Compound & Space group & Case & Theory & Remark & Result \\
\hline
bixbyite indium(III) oxide & - & O self-interstitial complexed with a W dopant on an In site, charge +1, on the In site with 6 O at 2.13 to 2.23 Å, atom: W with 7 O at 1.84 to 2.30 Å, part of the defect & r2SCAN meta-GGA & - & W Bader charge q (ground state) 3.02 e \\
amorphous multicomponent oxide with In, Ga and Zn cations in a mole ratio of 2:2:1 & - & O atom (neighbours Ga at 1.86 Å (which has 5 O), Ga at 1.88 Å (4 O), Zn at 2.13 Å (5 O)), defect-free, quenched sample 2, 1 eV broadening, energy scale calibrated to ZnO's measured peak & r2SCAN with a full core hole & such values missed their lab check; a learned potential made the glass & O K-edge onset energy (σ = 0.25 Mb) 532.02 eV; O K-edge XAS intensity-weighted average energy (IWAE, 528–548 eV) 538.54 eV; E_peak (O K-edge XAS, peak 1 of 4) 533.8 eV; photon energy of O K-edge absorption peak 2 of 4 536.5 eV; O K-edge photoabsorption peak location (no. 3 of 4) 538.4 eV; O K-edge XAS peak position (4th of 4 peaks) 545.8 eV \\
clean TiN (100) facet & - & MoO2Cl2 adsorbed on a full inhibitor layer of HCOOH (bound by HCOOH → CHO2* + ½ H2; 5.6 per nm²), 1.78 nm² cell & optB88-vdW//r2SCAN+rVV10 & not checked against measurements & non-dissociative adsorption energy (negative if bound) -0.62 eV \\
tetragonal (P42/nmc) HfO2 co-doped with Y on 6.25% and Sc on 6.25% of the cation sites, with compensating vacancies on 3.12% of the O sites & - & stress-free, one quasi-random Hf28Y2Sc2O62 cell & r2SCAN meta-GGA & not checked against measurements; the tetragonal cell is distorted, and is tetragonal only on average & pseudocubic short-axis length 5.102 Å; middle pseudocubic lattice parameter 5.106 Å; longest pseudocubic lattice parameter 5.138 Å \\
extra Sr atom in organosilicate glass (SiCOH), CH2 bridge fraction 25% & - & charge +2, Fermi level at mid-gap, mean over cells' lowest sites & HSE06 on r2SCAN geometries & not checked against measurements; the glass is a bond-switching model & solution energy relative to a free Sr atom -2.83 eV \\
Ta(NH)I2* → TaI2* + NH* on TaN(10-11) (ε phase, N-term.) & - & - & r2SCAN+rVV10//rev-vdW-DF2 & the same calculation in rev-vdW-DF2 missed its lab check; the saddle has no imaginary mode on a rigid slab & forward barrier E_a,fwd, referenced to the adsorbed reactant 1.06 eV \\
bare W(110) slab & - & reaction Hf(NMe2)4 → Hf(NMe2)3* + NMe2* (Hf(NMe2)4 = tetrakis(dimethylamido)hafnium) at a full inhibitor layer of ethanethiol (bound by EtSH → C2H5S* + ½ H2; 6.1 per nm²), less one molecule per cell,, 1.48 nm² cell, gas at 10 Pa & transition-state theory on rev-vdW-DF2//r2SCAN+rVV10 & not checked against measurements; an unconfirmed saddle; with estimated vibrations & common logarithm of the forward reaction rate coefficient (per second, from the adsorbed state) at 250 °C -12.0 \\
amorphous In-Ga-Zn oxide (In:Ga:Zn = 1:3:6) & - & O atom (bonded to 1 In and 2 Zn; 2.85 Å from the defect) at interstitial H (charge -1; as H on metal; nearest metals Zn at 1.7 Å, In at 1.8 Å, In at 2.7 Å, Zn at 3.3 Å and In at 3.4 Å) & r2SCAN meta-GGA & such values missed their lab check; a learned potential made the glass; usually not the lowest form at this charge & C_Q(¹⁷O) 5.43 MHz; EFG tensor asymmetry 0.31 \\
gaseous ZrCl3(NC4H8) & - & name: trichloro(pyrrolidino)zirconium & ωB97M-V without VV10//ωB97X-D3(BJ) & not checked against measurements & mean static electronic polarisability 20.5 Å^3 \\
CuAl2 & I4/mcm & jump of one host Al atom into a neighboring Al vacancy, 3.19 Å jump with fractional vector 0.18, -0.5, 0 & RPBE & not checked against measurements & forward hop barrier 0.92 eV \\
adsorbate-free α-Al2O3(0001) & - & etch step Cl2(g) → Cl (on 1 Al) + Cl (on 1 O) (Cl2 breaking its Cl-Cl bond), 1.37 nm² cell & rev-vdW-DF2//r2SCAN+rVV10 & not checked against measurements & activation energy E_a, referenced to the adsorbed state 0.40 eV; energy of the TS referenced to the separated reactants -0.23 eV; barrier height for the reverse reaction 0.53 eV \\
H-saturated Si(100)-2×1 (two H per dimer, one on each Si) & - & band of the skeletal bend at N bonded to two C and Hf (mixed with the skeletal bend at Hf bonded to three N and Si; Hf-N stretch of N bonded to two C and Hf; the lower in wavenumber of 2 such; one mode per cell) at the reacting site after the step Si-H* + Hf(NEtMe)4 → Si-Hf(NEtMe)3* + HNEtMe, 1.2 nm² cell & DFT (PBEsol) & not checked against measurements; the product may have lower forms & IR band intensity per simulation cell (electric field along the surface normal) 1.3 km/mol \\
gaseous HfCpH & - & name: (cyclopentadienyl)hydridohafnium & binary-encounter-Bethe (BEB) theory on Hartree-Fock orbitals with an ωB97M-V threshold & not checked against measurements; Hartree-Fock's electronic state may differ from DFT's; a ground state's spin is unsure; spin-contaminated; a structure keeps a stray imaginary mode & maximum total ionisation cross section by electron impact 16.8 Å²; E(σ_max) for electron-impact ionization 65 eV \\
cubic carbon (C) & Fd-3m & substitutional Mg, in its lowest form at each charge & r2SCAN meta-GGA & - & (-1/-2) charge transition level above the VBM 2.51 eV; shift per unit pressure of the (-1/-2) defect level measured from the valence band edge, E_T − E_V 2 meV/GPa; d(E_C − E_T)/dp, -1/-2 level 3 meV/GPa \\
hydroxylated monoclinic ZrO2(-111), with 4.5 bridging OH per nm² & - & bis(ethylcyclopentadienyl)ruthenium adsorbed, 1.33 nm² cell, gas at 10 Pa & transition-state theory on rev-vdW-DF2//r2SCAN+rVV10 & not checked against measurements & log₁₀ of the equilibrium fractional surface coverage of the undissociated molecule at 250 °C, reactions excluded -6.3 \\
the reaction MoCp2(NH)* + H* → MoCp(NH)* + CpH* on Mo/N-terminated β-Mo2N(001) & - & - & rev-vdW-DF2 & this method missed its lab check; the program warned about an electronic state; a lower path, on which other bonds change too, may exist & activation energy relative to the separately adsorbed reactants 1.40 eV \\
AlN & P63mc & Si on N's site at the I2 stacking fault on (0001), charge -1 & r2SCAN meta-GGA & - & Q_Bader(Si), site nearest the fault plane -2.78 e; nearest-neighbor distance of Si on the site nearest the fault plane 2.194 Å; net atomic charge of Si from Bader analysis, far from the fault -2.83 e; shortest interatomic distance to Si at a site far from the fault 2.191 Å \\
free pair of neutral fluorine and arsenic atoms & - & lowest electronic state found, classical scattering by the repulsive part of the potential, by centre-of-mass energy & scalar-relativistic CCSD(T) & not checked against measurements & transport cross-section σ_tr at E = 100 eV 2.56 Å²; transport cross-section σ_tr at E = 300 eV 1.56 Å²; transport cross-section σ_tr at E = 1000 eV 0.733 Å² \\
CH3C(CH3)NC(CH3)(O)O/Cu(111) adsorption system & - & - & rev-vdW-DF2 & this method missed its lab check & formation energy ΔE_f with respect to gaseous CH4, NH3, H2O and H2 5.55 eV \\
P6_3mc GaN & - & stress-free & DFT (PBEsol) & - & cell length a 3.183 Å; c-axis lattice parameter 5.186 Å \\
amorphous InGaZnO4 (cooled at 3 K/ps) & - & O atom (bonded to 1 In, 1 Ga and 1 Zn at 1.83 to 2.05 Å), defect-free, quenched sample 3 & HSE06 on r2SCAN geometries & such values missed their lab check; a learned potential made the glass & C_Q(¹⁷O) 6.12 MHz \\
gas-phase reaction WBr4 + SiH4 → WHBr3 + SiH3Br & - & - & PBE0-D3(BJ) & - & absolute value of the TS imaginary frequency 115 1/cm; R_TS(Si-H) for bond breaking 1.812 Å; R_TS(W-Br) for bond breaking 2.597 Å; interatomic distance between tungsten and hydrogen in the transition state, for the bond that forms 1.715 Å; interatomic distance between bromine and silicon in the transition state, for the bond that forms 2.677 Å \\
aqueous conversion of [In(C3H2O4)(OH)(H2O)3] (octahedral, singlet, ligand bound by 2 carboxyl O) to [In(C3H2O4)(OH)(H2O)4] (octahedral, singlet, ligand bound by 1 carboxyl O) & - & balanced by liquid water; ligand, in any protonation state: malonate & PBE0-D3(BJ)/SMD//B3LYP-D4 with no outer waters & not checked against measurements & ΔG⦵ at 25 °C 28.2 kJ mol⁻¹ \\
(110) surface of molybdenum with a 2×1 superstructure of oxygen in threefold hollows at half-monolayer coverage & - & surface O atom (bonded to H and 3 Mo; donating an H bond to O; 0.2 Å above the adsorbate-free surface's top heavy atom) beside reacted MeSO3H (split into CH3O3S (on Mo) and H (on O)), coverage 0.89 per nm² & r2SCAN+rVV10 & other products may be lower & d_O-H 0.98 Å; shortest O-Mo bond distance 2.11 Å; length of the longest oxygen–molybdenum bond 2.20 Å; H···O distance as donor D in D–H···O 1.94 Å \\